Formula; Space group; Case; Theory; Remark; DOS near E_F (about ±0.4 eV) [states/eV per atom]
Ti-Au-Cu compound Ti₂AuCu; P4mm; Zr incorporated on the Ti sublattice (next to 2 Au, 4 Cu and 8 Ti), with 6.25% zirconium; DFT (PBEsol); -; 0.594
Ta-Nb-Mo compound Ta₂NbMo₄; Fmm2; W incorporated on the Mo sublattice (site 3 of 4), with 12.5% tungsten; RPBE; -; 0.676
tantalum tungsten oxide TaWO₄; Cmmm; N incorporated on the O sublattice (next to 1 Ta and 2 W), with 25% nitrogen; DFT (PBE); doubtful: the cell's symmetry or starting geometry may have kept it from a lower structure; 0.499
Y-Pd compound Y₃Pd₄; R3̄; -; DFT (PBEsol); -; 0.517